Computed values

formula, space group, functional, r2SCAN electron mean free path at 300 K [nm]
Sc5Sn4, Cmce, "phonons alone in r2SCAN, at 300 K", 7.6
Ge3Te4, R-3m, "phonons alone in r2SCAN, at 300 K", 2.9
YZr2N3, P-3m1, "phonons alone in r2SCAN, at 300 K", 6.5
Hf2Pd3Cu, P4mm, "phonons alone in r2SCAN, at 300 K", 19.9
Nb2PdAl3, P6_3/mmc, "phonons alone in r2SCAN, at 300 K", 17.5
Ti5GeSi2, Cmcm, "phonons alone in r2SCAN, at 300 K", 4.5
CuAl2-type Ta2Ni, -, "phonons alone in r2SCAN, at 300 K", 3.1
ScZr2Bi, Cmcm, "phonons alone in r2SCAN, at 300 K", 2.8
Hf2Ti2C3, C2/m, "phonons alone in r2SCAN, at 300 K", 8.8
Ta3B4, Immm, "phonons alone in r2SCAN, at 300 K", 11.6
Ho2SCl2, R-3m, "phonons alone in r2SCAN, at 300 K", 3.6
ScPd6In8, R-3, "phonons alone in r2SCAN, at 300 K", 14.2
Ti4GaN2, Cmcm, "phonons alone in r2SCAN, at 300 K", 5.6
Li2CuAs, P6_3/mmc, "phonons alone in r2SCAN, at 300 K", 18.0
Zr5Pb3Te, P6_3/mcm, "phonons alone in r2SCAN, at 300 K", 7.8
DyPtSi, Pnma, "phonons alone in r2SCAN, at 300 K", 5.8